Computed values

Calculations on Ag3VO4 in I-42m with DFT (r2SCAN) yield a calculated band gap of 0.8 eV.